compound & symmetry & case & functional & cell volume per atom [Å³ per atom] \\
\hline
HfMoN₂ & No. 187 & biaxially strained by +1% in the (112̄0) plane & RPBE & 11.2 \\
PdCo₅ & No. 187 & - & SevenNet-l3i5 (machine-learned potential) & 11.8 \\